Relaxed structures from a DFT study of N on C's site at the 90° Shockley partial in C (Fd-3m)

They can include metastable forms and reference structures, such as a clean host or a free molecule. Learned potentials proposed many of the starting structures, and made any amorphous part.

The defect in the perfect supercell (C575N, charge -1), relaxed in r2SCAN:
576
Lattice="13.0796 -12.3316 0 13.0796 12.3316 0 0 0 10.0687" pbc="T T T"
C 13.082 -10.789 0.001
C 14.532 -10.277 0.001
C 10.172 -8.736 0
C 14.529 -8.737 0.001
C 11.624 -8.221 0
C 15.978 -8.225 0.001
C 7.267 -6.682 0
C 11.623 -6.68 0
C 15.976 -6.684 0.003
C 8.718 -6.167 0
C 13.074 -6.166 0
C 17.421 -6.173 0.003
C 8.718 -4.624 0
C 13.072 -4.624 0.001
C 17.4 -4.625 0.021
C 5.815 -4.111 0
C 10.17 -4.11 0
C 14.521 -4.112 0.002
C 5.816 -2.568 0
C 10.171 -2.567 0
C 14.527 -2.57 0
C 23.279 -2.558 0.005
C 2.912 -2.055 0
C 7.267 -2.054 0
C 11.623 -2.054 0
C 15.982 -2.058 -0.001
C 2.91 -0.514 0
C 7.267 -0.511 0
C 11.624 -0.511 0
C 15.985 -0.517 0
C 24.717 -0.509 0.001
C 0.006 0.003 0.001
C 4.362 0.001 0
C 8.719 0.004 0
C 13.078 0.001 0
C 4.359 1.541 0
C 8.719 1.547 -0.001
C 13.079 1.542 0
C 17.441 1.535 0
C 21.801 1.539 0
C 18.895 2.048 -0.001
C 5.812 2.058 0
C 10.172 2.061 0
C 14.534 2.054 0
C 23.255 2.055 0
C 14.535 3.596 0
C 18.894 3.592 0
C 11.628 4.114 0
C 15.989 4.108 0
C 20.346 4.107 0
C 15.99 5.65 0
C 11.632 5.655 0
C 13.087 6.167 0.001
C 17.443 6.164 0
C 13.094 7.708 0.002
C 17.444 7.706 0
C 10.222 8.226 0.018
C 14.543 8.221 0.001
C 14.541 9.763 0.001
C 11.643 10.283 0.003
C 19.613 -4.624 1.238
C 21.072 -4.104 1.231
C 12.354 -10.276 1.259
C 12.351 -8.735 1.259
C 16.709 -8.735 1.259
C 9.445 -8.223 1.258
C 13.802 -8.222 1.259
C 9.444 -6.681 1.258
C 13.799 -6.681 1.26
C 18.158 -6.68 1.258
C 6.541 -6.168 1.258
C 10.896 -6.166 1.259
C 15.249 -6.168 1.261
C 19.616 -6.16 1.251
C 6.541 -4.625 1.258
C 10.895 -4.624 1.259
C 15.239 -4.625 1.268
C 7.992 -4.11 1.258
C 12.346 -4.11 1.259
C 16.681 -4.116 1.268
C 3.638 -2.569 1.259
C 7.993 -2.568 1.258
C 12.349 -2.568 1.259
C 16.705 -2.575 1.259
C 21.078 -2.573 1.254
C 5.09 -2.054 1.259
C 9.445 -2.053 1.258
C 13.802 -2.055 1.259
C 18.167 -2.066 1.252
C 22.537 -2.054 1.259
C 0.733 -0.512 1.26
C 5.089 -0.513 1.259
C 9.445 -0.51 1.258
C 13.804 -0.514 1.259
C 18.167 -0.524 1.256
C 22.532 -0.515 1.259
C 2.184 0.001 1.259
C 6.541 0.003 1.259
C 10.898 0.004 1.258
C 15.259 -0.002 1.258
C 19.623 -0.013 1.254
C 23.985 0.001 1.259
C 2.181 1.542 1.259
C 6.539 1.544 1.258
C 10.898 1.546 1.258
C 15.26 1.539 1.258
C 19.622 1.533 1.256
C 23.981 1.541 1.259
C 3.633 2.056 1.259
C 7.992 2.062 1.258
C 12.353 2.058 1.258
C 16.714 2.051 1.258
C 21.074 2.051 1.258
C 7.989 3.605 1.255
C 12.354 3.599 1.258
C 16.715 3.593 1.258
C 21.073 3.593 1.258
C 5.083 4.112 1.258
C 9.443 4.122 1.253
C 13.809 4.111 1.259
C 18.168 4.106 1.258
C 18.169 5.649 1.258
C 9.444 5.669 1.25
C 13.811 5.652 1.259
C 10.907 6.171 1.258
C 15.265 6.165 1.259
C 10.929 7.712 1.268
C 15.268 7.707 1.26
C 12.373 8.223 1.266
C 16.719 8.22 1.259
C 12.367 9.765 1.262
C 13.816 10.278 1.26
C 13.081 -10.79 2.518
C 14.533 -10.276 2.517
C 10.172 -8.736 2.517
C 14.531 -8.735 2.518
C 11.623 -8.222 2.517
C 15.983 -8.221 2.517
C 7.266 -6.682 2.517
C 11.622 -6.68 2.518
C 15.98 -6.68 2.518
C 8.718 -6.167 2.517
C 13.072 -6.166 2.518
C 17.435 -6.166 2.516
C 8.718 -4.624 2.517
C 13.069 -4.624 2.52
C 17.43 -4.626 2.516
C 5.816 -4.111 2.517
C 10.168 -4.11 2.517
C 14.518 -4.112 2.52
C 18.891 -4.114 2.51
C 5.816 -2.569 2.517
C 10.17 -2.567 2.517
C 14.527 -2.57 2.518
C 18.892 -2.575 2.514
C 23.259 -2.568 2.517
C 2.913 -2.055 2.518
C 7.267 -2.054 2.517
C 11.623 -2.053 2.517
C 15.983 -2.057 2.517
C 20.348 -2.061 2.514
C 2.911 -0.513 2.517
C 7.267 -0.511 2.517
C 11.624 -0.511 2.517
C 15.985 -0.516 2.517
C 20.348 -0.521 2.516
C 24.711 -0.513 2.518
C 0.004 0.001 2.518
C 4.362 0.002 2.517
C 8.719 0.004 2.517
C 13.078 0.001 2.517
C 17.441 -0.006 2.516
C 21.802 -0.003 2.517
C 4.361 1.543 2.517
C 8.719 1.547 2.516
C 13.079 1.543 2.517
C 17.441 1.536 2.517
C 21.8 1.538 2.517
C 18.895 2.048 2.516
C 5.813 2.058 2.517
C 10.171 2.062 2.516
C 14.534 2.054 2.517
C 23.253 2.054 2.517
C 5.811 3.6 2.516
C 10.171 3.605 2.515
C 14.535 3.596 2.517
C 18.894 3.591 2.517
C 7.265 4.117 2.516
C 11.627 4.114 2.517
C 15.989 4.108 2.517
C 20.346 4.107 2.517
C 15.99 5.65 2.517
C 7.263 5.658 2.513
C 11.629 5.654 2.517
C 8.719 6.173 2.512
C 13.085 6.167 2.518
C 17.443 6.163 2.517
C 8.723 7.71 2.505
C 13.093 7.709 2.52
C 17.445 7.706 2.517
C 10.182 8.223 2.516
C 14.543 8.221 2.519
C 14.541 9.763 2.518
C 11.634 10.277 2.518
C 12.353 -10.277 3.776
C 12.351 -8.735 3.776
C 16.711 -8.734 3.776
C 9.445 -8.223 3.776
C 13.803 -8.222 3.776
C 9.444 -6.681 3.776
C 13.801 -6.68 3.776
C 18.162 -6.678 3.776
C 6.541 -6.168 3.776
C 10.895 -6.166 3.776
C 15.253 -6.167 3.776
C 19.617 -6.163 3.776
C 6.541 -4.625 3.776
C 10.893 -4.624 3.776
C 15.25 -4.625 3.776
C 19.616 -4.624 3.776
C 7.992 -4.11 3.776
C 12.342 -4.11 3.776
C 16.708 -4.114 3.776
C 21.073 -4.109 3.776
C 3.639 -2.569 3.776
C 7.993 -2.568 3.776
C 12.348 -2.568 3.776
C 16.71 -2.572 3.776
C 21.075 -2.571 3.776
C 5.09 -2.054 3.776
C 9.445 -2.053 3.776
C 13.801 -2.055 3.776
C 18.166 -2.061 3.776
C 22.53 -2.056 3.776
C 0.731 -0.513 3.776
C 5.089 -0.512 3.776
C 9.445 -0.51 3.776
C 13.804 -0.513 3.776
C 18.167 -0.52 3.776
C 22.529 -0.516 3.776
C 2.183 0.001 3.776
C 6.541 0.003 3.776
C 10.898 0.004 3.776
C 15.259 -0.001 3.776
C 19.621 -0.006 3.776
C 23.983 -0.001 3.776
C 2.181 1.542 3.776
C 6.54 1.545 3.776
C 10.898 1.547 3.776
C 15.26 1.54 3.776
C 19.621 1.535 3.776
C 23.98 1.54 3.776
C 3.634 2.057 3.776
C 7.992 2.061 3.776
C 12.352 2.058 3.776
C 16.714 2.051 3.776
C 21.073 2.051 3.776
C 7.991 3.603 3.776
C 12.353 3.599 3.776
C 16.715 3.593 3.776
C 21.072 3.593 3.776
C 5.085 4.113 3.776
C 9.445 4.118 3.776
C 13.808 4.11 3.776
C 18.168 4.106 3.776
C 18.169 5.649 3.776
C 9.446 5.659 3.776
C 13.811 5.652 3.776
C 10.902 6.169 3.776
C 15.265 6.165 3.776
C 10.904 7.71 3.776
C 15.269 7.707 3.776
C 12.362 8.222 3.776
C 16.72 8.22 3.776
C 12.361 9.764 3.776
C 13.813 10.277 3.776
C 13.081 -10.79 5.034
C 14.533 -10.276 5.034
C 10.172 -8.736 5.034
C 14.531 -8.735 5.034
C 11.623 -8.222 5.034
C 15.983 -8.221 5.034
C 7.266 -6.682 5.034
C 11.622 -6.68 5.034
C 15.98 -6.68 5.034
C 8.718 -6.167 5.034
C 13.072 -6.166 5.033
C 17.435 -6.166 5.035
C 8.718 -4.624 5.034
C 13.069 -4.624 5.031
C 17.43 -4.626 5.035
C 5.816 -4.111 5.034
C 10.168 -4.11 5.034
C 14.518 -4.112 5.031
C 18.891 -4.114 5.042
C 5.816 -2.569 5.034
C 10.17 -2.567 5.034
C 14.527 -2.57 5.033
C 18.892 -2.575 5.038
C 23.259 -2.568 5.034
C 2.913 -2.055 5.034
C 7.267 -2.054 5.034
C 11.623 -2.053 5.034
C 15.983 -2.057 5.034
C 20.348 -2.061 5.037
C 2.911 -0.513 5.034
C 7.267 -0.511 5.034
C 11.624 -0.511 5.034
C 15.985 -0.517 5.034
C 20.348 -0.521 5.036
C 24.711 -0.513 5.034
C 0.004 0.001 5.034
C 4.362 0.002 5.034
C 8.719 0.004 5.034
C 13.078 0.001 5.034
C 17.441 -0.006 5.035
C 21.802 -0.003 5.035
C 4.361 1.543 5.034
C 8.719 1.547 5.035
C 13.079 1.543 5.034
C 17.441 1.536 5.035
C 21.8 1.538 5.034
C 18.895 2.048 5.035
C 5.813 2.058 5.034
C 10.171 2.062 5.035
C 14.534 2.054 5.034
C 23.253 2.054 5.034
C 5.811 3.6 5.035
C 10.171 3.605 5.036
C 14.535 3.596 5.034
C 18.894 3.591 5.035
C 7.265 4.117 5.036
C 11.627 4.114 5.034
C 15.989 4.108 5.034
C 20.346 4.107 5.034
C 15.99 5.65 5.034
C 7.263 5.658 5.038
C 11.629 5.654 5.034
C 8.719 6.173 5.039
C 13.085 6.167 5.034
C 17.443 6.163 5.034
C 8.723 7.71 5.046
C 13.093 7.709 5.031
C 17.445 7.706 5.034
C 10.182 8.223 5.035
C 14.543 8.221 5.032
C 14.541 9.763 5.033
C 11.634 10.277 5.033
C 12.354 -10.276 6.292
C 12.351 -8.735 6.292
C 16.709 -8.735 6.293
C 9.445 -8.223 6.293
C 13.802 -8.222 6.292
C 9.444 -6.681 6.293
C 13.799 -6.681 6.291
C 18.158 -6.68 6.293
C 6.541 -6.168 6.293
C 10.896 -6.166 6.293
C 15.249 -6.168 6.29
C 19.616 -6.16 6.3
C 6.541 -4.625 6.293
C 10.895 -4.624 6.293
C 15.239 -4.625 6.284
C 19.613 -4.624 6.313
C 7.992 -4.11 6.293
C 12.346 -4.11 6.292
C 16.681 -4.116 6.283
C 21.072 -4.104 6.32
C 3.638 -2.569 6.292
C 7.993 -2.568 6.293
C 12.349 -2.568 6.292
C 16.705 -2.575 6.292
C 21.078 -2.573 6.298
C 5.09 -2.054 6.293
C 9.445 -2.053 6.293
C 13.802 -2.055 6.292
C 18.167 -2.066 6.299
C 22.537 -2.054 6.293
C 0.733 -0.512 6.292
C 5.089 -0.513 6.293
C 9.445 -0.51 6.293
C 13.804 -0.514 6.293
C 18.167 -0.524 6.295
C 22.532 -0.515 6.293
C 2.184 0.001 6.292
C 6.541 0.003 6.293
C 10.898 0.003 6.293
C 15.259 -0.002 6.293
C 19.623 -0.013 6.297
C 23.985 0.001 6.292
C 2.181 1.542 6.292
C 6.539 1.544 6.293
C 10.898 1.546 6.293
C 15.26 1.539 6.293
C 19.622 1.533 6.295
C 23.981 1.541 6.292
C 3.633 2.056 6.292
C 7.992 2.062 6.294
C 12.353 2.058 6.293
C 16.714 2.051 6.293
C 21.074 2.051 6.293
C 7.989 3.605 6.296
C 12.354 3.599 6.293
C 16.715 3.593 6.293
C 21.073 3.593 6.293
C 5.083 4.112 6.293
C 9.443 4.122 6.298
C 13.809 4.111 6.293
C 18.168 4.106 6.293
C 18.169 5.649 6.293
C 9.444 5.669 6.301
C 13.811 5.652 6.292
C 10.907 6.171 6.293
C 15.265 6.165 6.292
C 10.929 7.712 6.283
C 15.268 7.707 6.292
C 12.373 8.223 6.286
C 16.719 8.22 6.292
C 12.367 9.765 6.29
C 13.816 10.278 6.291
C 15.976 -6.684 7.548
C 17.421 -6.173 7.548
C 17.4 -4.625 7.53
C 14.521 -4.112 7.55
C 23.279 -2.558 7.546
C 13.094 7.709 7.55
C 10.222 8.226 7.533
C 11.643 10.283 7.548
C 13.082 -10.789 7.551
C 14.532 -10.277 7.551
C 10.172 -8.736 7.551
C 14.529 -8.737 7.55
C 11.624 -8.221 7.551
C 15.978 -8.225 7.55
C 7.267 -6.682 7.551
C 11.623 -6.68 7.551
C 8.718 -6.167 7.551
C 13.074 -6.166 7.551
C 8.718 -4.624 7.551
C 13.072 -4.624 7.551
C 5.815 -4.111 7.551
C 10.17 -4.11 7.551
C 18.849 -4.139 7.572
C 5.816 -2.568 7.551
C 10.171 -2.567 7.551
C 14.527 -2.57 7.551
C 18.894 -2.592 7.56
C 2.912 -2.055 7.551
C 7.267 -2.054 7.551
C 11.623 -2.054 7.551
C 15.982 -2.058 7.552
C 20.358 -2.085 7.56
C 2.91 -0.514 7.551
C 7.267 -0.511 7.551
C 11.624 -0.511 7.551
C 15.985 -0.517 7.551
C 20.355 -0.531 7.559
C 24.717 -0.509 7.55
C 0.006 0.003 7.55
C 4.362 0.001 7.551
C 8.719 0.004 7.551
C 13.078 0.001 7.551
C 17.441 -0.007 7.552
C 21.807 -0.002 7.553
C 4.359 1.541 7.551
C 8.719 1.547 7.552
C 13.079 1.542 7.551
C 17.441 1.535 7.552
C 21.801 1.539 7.551
C 18.895 2.048 7.552
C 5.812 2.058 7.551
C 10.172 2.061 7.552
C 14.534 2.054 7.551
C 23.255 2.055 7.551
C 5.806 3.597 7.553
C 10.172 3.604 7.553
C 14.535 3.596 7.551
C 18.894 3.592 7.552
C 7.261 4.123 7.554
C 11.628 4.114 7.551
C 15.988 4.108 7.551
C 20.346 4.107 7.551
C 15.99 5.65 7.551
C 7.255 5.67 7.564
C 11.632 5.655 7.551
C 8.714 6.189 7.572
C 13.087 6.167 7.551
C 17.443 6.164 7.551
C 8.779 7.745 7.577
C 17.444 7.706 7.551
C 14.543 8.221 7.55
C 14.541 9.763 7.551
C 12.356 -10.273 8.81
C 12.353 -8.733 8.81
C 16.701 -8.749 8.81
C 9.445 -8.223 8.81
C 13.803 -8.221 8.81
C 9.445 -6.681 8.81
C 13.801 -6.68 8.81
C 18.139 -6.713 8.81
C 6.541 -6.168 8.81
C 10.896 -6.166 8.81
C 15.251 -6.167 8.81
C 19.564 -6.157 8.81
C 19.345 -4.72 8.81
C 6.541 -4.625 8.81
C 10.896 -4.624 8.81
C 15.247 -4.624 8.81
C 7.993 -4.11 8.81
C 12.347 -4.11 8.81
C 16.692 -4.114 8.81
N 21.402 -3.996 8.81
C 3.638 -2.569 8.81
C 7.993 -2.568 8.81
C 12.349 -2.568 8.81
C 16.706 -2.574 8.81
C 21.148 -2.578 8.81
C 5.089 -2.054 8.81
C 9.445 -2.053 8.81
C 13.802 -2.055 8.81
C 18.168 -2.067 8.81
C 22.564 -2.022 8.81
C 0.732 -0.514 8.81
C 5.088 -0.513 8.81
C 9.445 -0.511 8.81
C 13.804 -0.514 8.81
C 18.167 -0.524 8.81
C 22.549 -0.497 8.81
C 2.182 -0.001 8.81
C 6.54 0.003 8.81
C 10.898 0.003 8.81
C 15.259 -0.002 8.81
C 19.624 -0.012 8.81
C 23.993 0.012 8.81
C 2.178 1.537 8.81
C 6.539 1.545 8.81
C 10.899 1.546 8.81
C 15.26 1.539 8.81
C 19.622 1.533 8.81
C 23.987 1.546 8.81
C 3.626 2.049 8.81
C 7.992 2.062 8.81
C 12.353 2.057 8.81
C 16.714 2.051 8.81
C 21.074 2.051 8.81
C 7.989 3.605 8.81
C 12.354 3.599 8.81
C 16.715 3.593 8.81
C 21.073 3.593 8.81
C 5.062 4.092 8.81
C 9.445 4.119 8.81
C 13.809 4.111 8.81
C 18.168 4.107 8.81
C 18.168 5.649 8.81
C 9.448 5.662 8.81
C 13.812 5.652 8.81
C 10.91 6.17 8.81
C 15.265 6.165 8.81
C 10.929 7.711 8.81
C 15.267 7.707 8.81
C 12.372 8.222 8.81
C 16.718 8.22 8.81
C 12.366 9.765 8.81
C 13.815 10.277 8.81
C 18.849 -4.139 10.048
C 8.714 6.189 10.048
C 8.779 7.745 10.043
C 18.894 -2.592 10.06
C 20.358 -2.085 10.06
C 20.355 -0.531 10.061
C 17.441 -0.007 10.068
C 21.807 -0.002 10.067
C 5.806 3.597 10.067
C 10.172 3.604 10.067
C 7.261 4.123 10.065
C 7.255 5.67 10.056
